Calculated properties

| Compound | Symmetry | Case | Method | Remark | Result |
|---|---|---|---|---|---|
| strontium and zirconium co-doped zinc blende AlN, 8.33 at.% Sr and 8.33 at.% Zr on the cation sublattice | - | stress-free, one quasi-random Al40Sr4Zr4N48 cell | PBEsol | not checked against measurements | relative energy with respect to the wurtzite phase 49.1 meV per formula unit |
| pristine Ni(111) | - | ordered monolayer of the phosphonic acid C6H7O3P (R-PO(OH)2 → RPO3H* + ½ H2, R = phenyl), 4.81 molecules per nm², 2 per cell | r2SCAN+rVV10 on rev-vdW-DF2 geometries | not checked against measurements | monolayer formation energy per molecule from the uncoated substrate and the vapor (negative values favorable) -2.16 eV; surface work function prior to functionalisation 5.00 eV |
| Si(111), with one CH3 on each top Si atom | - | etch step (*Si)3Si(CH3) + HCl(g) → (*Si)3SiCl + CH4(g) (HCl replacing CH3), 1.15 nm² cell | transition-state theory on HSE06-D3(BJ)//r2SCAN+rVV10 with a CCSD(T) cluster correction | r2SCAN+rVV10 missed its lab check on barriers; a lower path may exist | log base 10 of the number of barrier crossings per second per open site from the gas at 25 °C and 1 Torr -35.4; log base 10 of the number of barrier crossings per second per open site from the gas at 250 °C and 1 Torr -18.6; log base 10 of the number of barrier crossings per second per open site from the gas at 600 °C and 1 Torr -9.6; base-10 logarithm of the first-order rate constant in s⁻¹ for reaction of the adsorbed reactant at 25 °C -28.5 |
| 4H-SiC | P63mc | Cl on C's site next to interstitial F, 4H polytype, charge +1, spin 1/2, on the hexagonal site of C, about C1 symmetry, nucleus: Cl with 4 Si at 2.06 to 2.55 Å and 1 F at 2.18 Å, part of the defect, 2.55 Å from the atom with the most spin | r2SCAN on HSE06 geometries | - | ³⁵Cl nuclear quadrupole coupling constant e²qQ/h -16.9 MHz; net spin within the atom's Voronoi cell 0.022 electrons |